Simulation summary

crystal; space group; system; method; remark; result
cubic SrTiO3 (Pm-3m) with H at 4.17% of the O positions and a dopant density of 2.1 × 10²¹ /cm³; -; neutral dopants in a periodic supercell, undoped r2SCAN lattice parameters, without SOC; HSE06 on r2SCAN geometries; not checked against measurements; εF − εc 0.242 eV
inward diffusion of B at the W(100) surface; -; 1.2 B atoms/nm², from its most stable site on the surface to that up to 2.15 Å deep; RPBE on rescaled rev-vdW-DF2 geometries; "not checked against measurements; the saddle leads to a state with a displaced host atom"; overall electronic energy barrier (w/o ZPVE) 2.44 eV
single Co adatom on bare rutile TiO2(110); -; -; HSE06//r2SCAN+rVV10; "the same calculation in r2SCAN+rVV10 missed its lab check on barriers; the adatom is metastable, as it's lower once it enters or rearranges the surface; the program warned about an electronic state; may depend on the cell and k-mesh; assumes that the spin changes freely along the path; depends on the slab's thickness"; "surface migration energy by the hopping mechanism, easiest direction 0.589 eV; Ea for hopping along the second-fastest diffusion direction 1.089 eV"
TiB2; P6/mmm; Fe on B's site, rich limits set by the pure elements or spontaneous vacancies, ignoring other compounds; optB86b-vdW on r2SCAN geometries; "not checked against measurements; may not be converged with the cell's size"; "heat of solution of bulk iron at the Ti-rich limit 3.12 eV; heat of solution of bulk iron at the B-rich limit 4.77 eV"
InP (F-43m) with Sn on 6.25% of the P sites (1.2×10²¹ cm⁻³); -; periodic array of neutral dopants, at the undoped r2SCAN+rVV10 lattice, no spin-orbit coupling; HSE06 on r2SCAN geometries; "not checked against measurements; its carriers are neither clearly free nor bound; the valence band edge is ill-defined"; "shift caused by doping in the lowest of the levels split from the top of the valence band -0.527 eV; SW of the lowest VBM sublevel 28 %; shift caused by doping in the second lowest of the levels split from the top of the valence band 0.458 eV; Bloch spectral weight of the second level of the split VBM in order of increasing energy 69 %"
Al3 Zr1; I4/mmm, no. 139; free-standing (101) nanofilm (thickness 2 nm), D0_23 structure, 41-layer slab, both surfaces Al-terminated, cut plane 0.49 Å above the next Al layer, T = 300 K, current along [010], projected onto atomic spheres; r2SCAN; -; "layer-resolved ballistic conductance fraction (layer 13 from the top, Al plane) 0.6 %; layer-resolved ballistic conductance fraction (layer 14 from the top, Zr plane) 6.2 %; layer-resolved ballistic conductance fraction (layer 15 from the top, Al plane) 0.6 %; layer-resolved ballistic conductance fraction (layer 16 from the top, Al plane) 0.7 %; layer-resolved ballistic conductance fraction (layer 17 from the top, Al plane) 0.5 %; layer-resolved ballistic conductance fraction (layer 18 from the top, Al plane) 0.6 %"
interstitial O at the interface between SiO2 and Si0.5Ge0.5(001) strained to the Si lattice; -; 0.9 Å into Si0.5Ge0.5 from interface 2, bonded to 1 Ge + 1 Si at charge 0 and to 2 Si at charge -2; r2SCAN; "one site in one model; shallow levels aren't counted"; stable charge from the valence band maximum to the conduction band minimum of Si0.5Ge0.5 0.00 e
gas-phase ligand-exchange reaction HfH2F2 + BH3 → HfH3F + BH2F; -; -; ωB97X-D3(BJ); -; "S(products) − S(reactants) at 298 K and 1 bar 8.1 J/(mol K); vibrational zero-point term in ΔrH -0.4 kJ mol⁻¹"
fluorinated monoclinic HfO2(-111), with 18.3 F per nm², after adding 3.1 HF per nm²; -; one impact of a neutral 25 eV Ar atom, incident along the normal, on a line that passes 1.60 Å from F 2.5 Å below the top and 0.76 Å from F 3.6 Å below the top, slab at 0 K, depths below the host's highest atom, negative above it; r2SCAN molecular dynamics; "the total energy wasn't well conserved; one trajectory, not a mean"; "total kinetic energy of the slab atoms after 36.8 fs 0.24 eV; total kinetic energy of the slab atoms after 43 fs 1.56 eV; total kinetic energy of the slab atoms after 48.4 fs 7.02 eV; total kinetic energy of the slab atoms after 88.4 fs 10.52 eV; total kinetic energy of the slab atoms after 185.9 fs 9.86 eV; total kinetic energy of the slab atoms after 286.4 fs 7.98 eV"
monoclinic ZrO2; -; defect pair of a gallium-for-zirconium substitution and a fluorine-for-oxygen substitution (Ga_Zr–F_O), charge -1, spin 1/2, on the O site with 3 Zr at a mean 2.09 Å, about C1 symmetry, nucleus: F with 2 Zr at 2.09 to 2.21 Å, part of the defect, 2.43 Å from the atom with the most spin; PBEsol on HSE06 geometries; "this charge is never the stable one; in a test radical the isotropic part was over 25% off the all-electron value"; "isotropic part of the fluorine-19 hyperfine coupling 386 MHz; anisotropic hf coupling A_aniso of ¹⁹F (A∥ = A_iso + 2A_aniso) 28.4 MHz"
gas-phase abstraction Rh(EtCp)(CO)2 + O → Rh(cyclo[C(CH2CH2)CHCHCHCH])(CO)2 + OH; -; -; transition-state theory with Eckart tunneling on ωB97M-V//ωB97X-D3(BJ); "not checked against measurements; overstated, as the saddle lies below the reactants"; "log₁₀ of the rate coefficient in cm³ molecule⁻¹ s⁻¹ at 100 °C in the high-pressure limit -9.6; log₁₀ of the rate coefficient in cm³ molecule⁻¹ s⁻¹ at 200 °C in the high-pressure limit -10.1; log₁₀ of the rate coefficient in cm³ molecule⁻¹ s⁻¹ at 300 °C in the high-pressure limit -10.5; log₁₀ of the rate coefficient in cm³ molecule⁻¹ s⁻¹ at 400 °C in the high-pressure limit -10.7"
Ru; P63/mmc; ordered alloy with Ni on 1 of 16 Ru sites, neutral Ru15Ni cell of symmetry P-6m2, in tension along [0001], other stresses relaxed; r2SCAN; run without spin, though a magnetic state lies lower at the highest stress; "transverse strain along [2-1-10] at 1% tensile strain -0.2 %; transverse strain along [2-1-10] at 2.5% tensile strain -0.6 %; transverse strain along [2-1-10] at 5% tensile strain -1.0 %; transverse strain along [2-1-10] at 7.5% tensile strain -1.4 %; transverse strain along [2-1-10] at 8.8% tensile strain -1.6 %; transverse strain along [2-1-10] at 10% tensile strain -1.9 %"
GaN(10-10), with one NH2 on each top Ga and one H on each top N, after adsorbing 4.1 HCl per nm²; -; 0.99 nm² cell; r2SCAN+rVV10; -; back-bond scission count per cell 0
wurtzite AlN; P63mc; Li on Al's site next to S on N's site, in its lowest form at each charge; r2SCAN; not checked against measurements; "relaxation volume ΔV_rel of the +1 charge state, Fermi energy at the valence band edge 13.2 Å³; relaxation volume of the defect with charge +1, electron chemical potential at the CBM 20.0 Å³; biaxial strain coefficient of the formation energy ((001) plane, tensile strain positive) in charge state +1, Fermi energy at the valence-band maximum -229 meV/%; minimum ∂E_form/∂ε over orientations, uniaxial tension along [100] with lateral relaxation, charge state +1, Fermi level at Ev -88 meV/%; max. dE_f/dε over orientations (uniaxial stress ∥ [100], tensile ε > 0, q = +1, EF = E_VBM) -68 meV/%"
Al(CH3)3 adsorbate on the CoAl(110) slab with mixed Al–Co termination and a pre-existing adlayer of 3.3 PF3 units per nm²; -; lateral cell area: 0.91 nm²; RPBE//rev-vdW-DF2; "the same calculation in rev-vdW-DF2 missed its lab check on clean surfaces; it may split as it lands; an adsorbed state may be short-lived"; ΔE_ads relative to the clean surface (positive = weaker adsorption) 1.11 eV
single Mn_ad on bare, dimerized Si(100) (buckled, p(2×2)); -; unreacted adsorbed state; HSE06+D3(BJ)//r2SCAN+rVV10; "the same calculation in r2SCAN+rVV10 missed its lab check; the intact adatom is only metastable"; −E_ads, relative to the free atom (positive for stable adsorption) 2.30 eV